formula	space group	case	theory	remark	result
U3Si	I4/mcm	(101) surface, 4.8 Å film	LDA	doubtful: it includes the strain energy of another functional's geometry	specific surface energy 1.9 J m-2
Ta4AlSi	P4/mcc	neutral Ta vacancy, 24-atom cell, from the pure elements	WC	doubtful: it includes the strain energy of another functional's geometry	formation enthalpy 3.4 eV
tetragonal Na3SbS4	-	(100) face, film 10.6 angstroms in thickness	LDA	doubtful: it includes the strain energy of another functional's geometry	specific surface energy 0.4 J m-2
CuIn5	I4/mcm	(100) surface, 10.4 Å film	HSE06	-	electronic density of states near the Fermi level (within about 0.2 eV) 0.386 states/eV per atom